DFT results

## TaV4S8 (space group #12)
AM05 results
remark: doubtful: it includes the strain energy of another functional's geometry
energy of mixing ΔE_mix (reference states: V5S8 and Ta5S8, both in space group C2/m): 40.67 meV/atom